Calculated properties

Compound & Space group & Case & Method & Remark & Result & observed \\
\hline
Ba2Hf2Se3Te3 & P-6m2 & at 2 GPa & PBE & - & volume 31 Å³/atom & - \\
PbAs2S2Te2 & No. 160 & - & LDA & - & lowest optical phonon at the zone centre (negative if imaginary) -36.70 cm⁻¹ & - \\
MnPtPdNi & No. 47 & - & PBE & - & density of states within about 0.2 eV of the Fermi level 0.905 states/eV per atom; mean Fermi velocity 3.115 10⁵ m/s; spin polarisation near the Fermi level -5.66 %; largest spin moment on one atom 3.539 μB & - \\
wurtzite gallium(III) nitride & - & - & PET-OMat-S (machine-learned potential) & - & lowest optical phonon at the zone centre (negative if imaginary) 146.9 cm⁻¹ & - \\
In2AlBN4 & No. 8 & - & PET-OMAD-S (machine-learned potential) & - & energy of formation -0.3 eV/atom & - \\
HfSnS4 & No. 12 & - & LDA & doubtful & density of states within about 0.2 eV of the Fermi level 0.112 states/eV per atom & - \\
OsPAs & No. 31 & under 8 GPa pressure & PBEsol & - & volume 15 Å³/atom & - \\
CaCO3 (calcium carbonate) & No. 62 & - & r2SCAN & - & energy of formation -2.4 eV/atom & formation enthalpy -288.4 kcal/mol, or -2.501 eV/atom (aragonite, 298 K) \\
scacchite (manganese chloride) & No. 166 & - & LDA & not the ground state & theoretical band gap 0.9 eV & - \\
InAl3As4 & No. 215 & +0.75% uniaxial strain parallel to [001] & PBE & without LO-TO splitting & top optical phonon 352 cm-1 & - \\
GeSb2SeTe3 & Imm2 & - & AM05 & doubtful: it includes the strain energy of another functional's geometry & energy of formation 0.0 eV/atom & - \\
tetragonal zirconium dioxide & - & (001) in-plane biaxial strain of +2%, no out-of-plane cell relaxation & PBE & - & mean distance to the nearest neighbour 2.097 Å; shortest distance from Zr to its first shell of neighbours 2.097 Å; longest distance from Zr to its first shell of neighbours 2.097 Å & - \\
Al3As2Sb & No. 156 & +4.5% [11-20]/[1-100] shear strain & PBE0 & - & theoretical smallest direct gap 1.859 eV & - \\
HfW4C5 & No. 166 & - & PET-OMat-S (machine-learned potential) & - & bulk modulus 312 GPa & - \\
GaAlN2 & No. 156 & - & r2SCAN & - & bulk modulus 204 GPa & - \\
In5PSb4 & No. 160 & -2.25% uniaxial strain parallel to [0001] & PBE & - & mean transverse strain 0.547 % & - \\